thorium oxysulfide (P4/nmm) by r²SCAN => K$_0$ 143 GPa; vs experiment: bulk modulus = 201 GPa